Simulation summary

V/InAs (001) was studied in r2SCAN, where its interface energy equals -0.124 J/m².
Within r2SCAN, Er/In2AsP (001) is found to have an interface energy of -2.70 J/m².
Ru/InAlP2 (110) was studied in r2SCAN, where its interface energy equals 1.02 J/m².
Na/Si (001) was studied in r2SCAN, where its interface energy equals 0.353 J/m².
GdSi/Si (001) was studied in r2SCAN, where its interface energy equals 0.805 J/m².
Within r2SCAN, Zr/InP (001) is found to have an interface energy of -2.11 J/m².
Ti5Si3/GaP (001) was studied in r2SCAN, where its interface energy equals 0.264 J/m².
Within r2SCAN, Zr5Si3/ZnSe (110) is found to have an interface energy of 0.209 J/m².
K/BeTe (001) was studied in r2SCAN, where its interface energy equals -1.79 J/m².
Pt2Ge/AlGaSb2 (001) was studied in r2SCAN, where its interface energy equals -0.602 J/m².
Within r2SCAN, TiAl/ZnS (110) is found to have an interface energy of 0.212 J/m².
Mg/Si (111) was studied in r2SCAN, where its interface energy equals 0.419 J/m².
Within r2SCAN, Ni3Ge on Si(001) is found to have an interface energy of 0.155 J/m².
Within r2SCAN, YSi/Ge (001) is found to have an interface energy of -0.0648 J/m².
C49-TiSi2/ZnTe (110) was studied in r2SCAN, where its interface energy equals 0.948 J/m².
Within r2SCAN, Rh2Ge on Ge(001) is found to have an interface energy of 0.471 J/m².